{"formula": "Al₃InSb₃As", "sg": "R3m", "xc": "revPBE+D3(BJ)", "remark": "doubtful: it includes the strain energy of another functional's geometry", "energy of mixing from In4Sb3As and Al4Sb3As in the P-43m structure [meV/atom]": 7.345}